{"formula": "Cu2HgGeTe2Se2", "sg": "C2", "xc": "HSE06 with spin-orbit coupling", "difference between the direct and fundamental band gaps (HSE06+SOC) [eV]": 0.01, "HSE06 band gap reduction due to spin-orbit coupling [eV]": 0.12}
{"formula": "Ti4SiN3", "sg": "P63/mmc", "case": "neutral N vacancy", "xc": "r2SCAN meta-GGA", "ΔM_tot per vacancy [Bohr magnetons]": 0.00}